r²SCAN+rVV10 gives the (11-20) surface of FePd3 [R-3m] (5.4 Å film) an E$_{vac}$ − E$_F$ of 4.76 eV.
TM gives the (100) surface of Ag$_3$W$_5$ [Immm] (8.3 Å thick layer) an E$_{vac}$ − E$_F$ of 4.20 eV.
DFT (LDA) predicts that the (010) surface of FeMnGe [Pmmn] (5.7 Å thick layer) has an E$_{vac}$ − E$_F$ of 4.78 eV.
DFT (r2SCAN) predicts that the (100) surface of PdIrGe$_2$ [Pmn2$_1$] (10.9 Å thick layer) has an E$_{vac}$ − E$_F$ of 4.69 eV.
r²SCAN+rVV10 predicts that the (001) surface of CoCu8 [I4/mmm] (7.1 Å film) has an E$_{vac}$ − E$_F$ of 4.67 eV.
DFT-PBEsol gives P on the Te site (P$_{Te}$) (site 4 of 4) in a sheet of ordered Zr$_{0.5}$Ti$_{0.5}$SeTe (1 of 12 replaced) an E$_{vac}$ − E$_F$ of 5.15 eV.
DFT (r2SCAN) predicts that the (110) surface of IrVNbTi [F-43m] (6.5 Å thick layer) has an E$_{vac}$ − E$_F$ of 4.44 eV.
hybrid DFT (HSE06) predicts that the (001) surface of Mo$_6$W$_5$Ta [Immm] (6.7 Å thick layer) has an E$_{vac}$ − E$_F$ of 4.86 eV.